trigonal NbSeTe (#156)
functional: rVV10
remark: doubtful: it includes the strain energy of another functional's geometry
energy relative to the P-6m2 order with 35% unlike pairs: -1.797 meV/atom

2H-MoSSe
functional: GFN1-xTB (tight binding)
remark: doubtful: it relaxed to a cell whose proportions differ from the given one's by over 8%
energy relative to the P-6m2 order with 35% unlike pairs: -0.382 meV/atom